DFT results

orthorhombic Ir$_{4}$V$_{2}$Ti$_{2}$ScY (space group C222), -4.5% (001) biaxial strain by PBEsol → density of states N(E) averaged over approximately E$_{F}$ ± 0.2 eV 0.627 states/eV per atom, strain energy 56.87 meV per atom, mean in-plane stress σ$_{∥}$ (positive = tensile) -11.17 GPa